First-principles data

beta-Mo2ZrO8, biaxial ε_∥ = +1.5%, (010) plane by vdW-DF-cx -> energy relative to the unstrained cell 3.479 meV/atom, mean in-plane stress, positive in tension 2.779 GPa
LaRbF4 [R-3m, #166], +1.6% biaxial strain in (0001), no Poisson relaxation by MACE-MPA-0+D3(BJ) (machine-learned potential) -> energy relative to the unstrained cell 3.789 meV/atom, mean in-plane stress, positive in tension 1.888 GPa
GeHf3O8 [C2], +2.25% shear strain between [001] and [010] by HSE (remark: doubtful: it includes the strain energy of another functional's geometry) -> energy relative to the unstrained cell 1.006 meV/atom
TiBi2MgO6 [R3, #146], biaxial ε_∥ = +0.8%, (0001) plane by LDA -> energy relative to the unstrained cell 1.351 meV/atom, mean in-plane stress, positive in tension 2.562 GPa
t-Se, +3% biaxial strain in (0001), no Poisson relaxation by MACE-MPA-0+D3(BJ) (machine-learned potential) -> energy relative to the unstrained cell 5.746 meV/atom, mean in-plane stress, positive in tension 0.986 GPa
ordered Ge0.75Si0.25O2 [R-3, #148], biaxial ε_∥ = -3%, (10-10) plane by r²SCAN -> energy relative to the unstrained cell 32.48 meV/atom, mean in-plane stress, positive in tension -21.53 GPa
W3Ti [P2/m, #10], +1.5% uniaxial deformation along [001] by EAM (force field) -> energy relative to the unstrained cell 3.381 meV/atom, uniaxial stress, positive in tension 4.401 GPa
ordered InTe0.75S0.25 [Cmmm, #65], +1.6% biaxial strain in (001), no Poisson relaxation by PET-MAD-S 1.6 (machine-learned potential) -> energy relative to the unstrained cell 2.798 meV/atom, mean in-plane stress, positive in tension 0.871 GPa
A15 IrNb3, biaxial ε_∥ = -1.2%, (001) plane by GGA-PBEsol -> energy relative to the unstrained cell 8.543 meV/atom, mean in-plane stress, positive in tension -6.440 GPa
ReMnS4 [P-1, #2], uniaxial strain ∥ [001]: -2.25%, transverse dimensions constant by MACE-MPA-0+D3(BJ) (machine-learned potential) -> energy relative to the unstrained cell 5.264 meV/atom, uniaxial stress, positive in tension -4.319 GPa
NbTaK2O6 [R3m, #160], biaxial ε_∥ = -4.5%, (11-20) plane by SevenNet-l3i5 (machine-learned potential) -> energy relative to the unstrained cell 51.22 meV/atom, mean in-plane stress, positive in tension -15.10 GPa
Hf2ZrTi2N5 [Cm], +1.2% biaxial strain in the (010) plane by GGA-PBE (remark: doubtful) -> energy relative to the unstrained cell 5.357 meV/atom